{"formula": "Pr₃Cr₄Si₆C₂", "sg": "Cmmm", "xc": "DFT-PBE", "bulk modulus B [GPa]": 136}
{"formula": "AgZn₂AlTe₄", "sg": "I-42m", "xc": "DFT-r2SCAN", "bulk modulus B [GPa]": 49}
{"formula": "Au₂In", "sg": "Pnma", "case": "spin-unpolarized", "xc": "DFT-r2SCAN", "bulk modulus B [GPa]": 83}
{"formula": "Sc2OsCu", "sg": "Fm-3m", "xc": "DFT-r2SCAN", "bulk modulus B [GPa]": 136}
{"formula": "ScNbAl₆", "sg": "P4/mmm", "xc": "DFT-r2SCAN", "bulk modulus B [GPa]": 110}
{"formula": "Ta₂CoB₂", "sg": "Immm", "xc": "DFT-r2SCAN", "bulk modulus B [GPa]": 301}
{"formula": "Mn₂Au₃", "sg": "I4/mmm", "xc": "DFT-r2SCAN", "bulk modulus B [GPa]": 127}
{"formula": "ScTi3B5O", "sg": "Cmcm", "case": "no spin", "xc": "DFT-r2SCAN", "bulk modulus B [GPa]": 231}
{"formula": "ScHfC₂", "sg": "P4/nmm", "xc": "DFT-r2SCAN", "bulk modulus B [GPa]": 199}
{"formula": "Ni3Sb", "sg": "I4/mmm", "case": "no spin", "xc": "DFT-r2SCAN", "bulk modulus B [GPa]": 187}
{"formula": "Li2LaSb2", "sg": "P-3m1", "case": "no spin", "xc": "DFT-r2SCAN", "bulk modulus B [GPa]": 35}
{"formula": "TiPtSi", "sg": "P-62m", "xc": "DFT-r2SCAN", "bulk modulus B [GPa]": 203}
{"formula": "SrUF₆", "sg": "P4₂/m", "xc": "r2SCAN+rVV10", "bulk modulus B [GPa]": 52}
{"formula": "RbVO3", "sg": "Pbcm", "xc": "r2SCAN+rVV10", "bulk modulus B [GPa]": 34, "experimental value": "bulk modulus 42.9 GPa (single crystal, isothermal, linear P-V fit, single-crystal XRD)"}
{"formula": "BaCaTa2O6", "sg": "P4/mmm", "xc": "DFT-r2SCAN", "bulk modulus B [GPa]": 199}
{"formula": "Pd₂Sn₃Sb", "sg": "R3m", "xc": "DFT-r2SCAN", "bulk modulus B [GPa]": 90}
{"formula": "LiTaOsSn", "sg": "F-43m", "xc": "DFT-r2SCAN", "bulk modulus B [GPa]": 188}
{"formula": "CrIr₂O₆", "sg": "P4₂/mnm", "xc": "r2SCAN+U", "bulk modulus B [GPa]": 266}
{"formula": "CsCl-type HoRh", "xc": "DFT-PBE", "bulk modulus B [GPa]": 114}
{"formula": "Cr₂CN", "sg": "P-6m2", "xc": "DFT-PBE", "bulk modulus B [GPa]": 354}
{"formula": "HoAu₃", "sg": "Pmmn", "xc": "DFT-r2SCAN", "bulk modulus B [GPa]": 118}
{"formula": "Heusler Ni₂MnSn", "sg": "Fm-3m", "xc": "DFT-r2SCAN", "bulk modulus B [GPa]": 153}
{"formula": "L12 MgPt₃", "xc": "DFT-PBE", "bulk modulus B [GPa]": 185}
{"formula": "EuMn₂As₂", "sg": "P-3m1", "xc": "DFT-r2SCAN", "bulk modulus B [GPa]": 57}